DFT results

Formula  Symmetry  Case  Method  Remark  Result
ScZrP₂  Imma  -  MACE-MPA-0 (machine-learned potential)  -  S-wave velocity of the polycrystalline material 4.306 km/s; Debye temperature derived from elastic moduli 536.8 K
SrTiO₃  Imma  -  GGA-PBEsol  doubtful: two programs disagree under PBEsol  median optical excitation energy 5.431 eV
Ag₂MgSiO₄  I4̄  external pressure of 8 GPa  HSE  -  electron band mass 0.40 m₀
C₈H₁₂N₄  P1̄  external pressure of 2 GPa  r²SCAN+D3(BJ)  doubtful  relative volume variation -12.45 %